Within r2SCAN+rVV10, CuMnBaP₂ (I4̄m2) is found to have a mean surface energy of the equilibrium shape of 0.88 J/m², a flatness of the equilibrium shape of 1.33, an elongation of the equilibrium shape of 1, a sphericity of the equilibrium shape of 0.90 and a formation energy of a 5 nm particle of -0.713 eV per atom.